Computed values

SevenNet-0 (machine-learned potential) predicts that Al1 Ge1 O8 Si1 Ta1 in I$\bar{4}$m2 (remark: doubtful: the cell and its end members may not have kept one structure) has an E$_{mix}$ (ref. AlSi$_2$TaO$_8$ and AlGe$_2$TaO$_8$, both I$\bar{4}$m2) of -13.65 meV/atom.